{"formula": "Pd3Au2SnAs2", "sg": "#8", "xc": "mBEEF", "remark": "doubtful: it includes the strain energy of another functional's geometry", "alloy formation enthalpy from the Immm parent compounds Au5SnAs2 and Pd5SnAs2 [meV/atom]": 0.959}